DFT results

According to PBE, the neutral nitrogen self-interstitial (N_i) in In5BN6 (Cm) (36-site supercell) has a calculated ε(lowest unoccupied) − ε(highest occupied) of 0.000 eV and a calculated largest gap near EF of 0.205 eV.